Simulation summary

crystal	symmetry	system	theory	remark	energy of defect formation with the Fermi level at the gap centre [eV]
AgCuCdSnSe4	I-4	interstitial H, in the growth that favours it most	r2SCAN+rVV10 with HSE06 band edges	-	1.27
Al₆C₃N₂	R3̄m, no. 166	interstitial H, under the most favorable growth conditions for the defect	r2SCAN with HSE06 band edges	further charges may be stable	0.60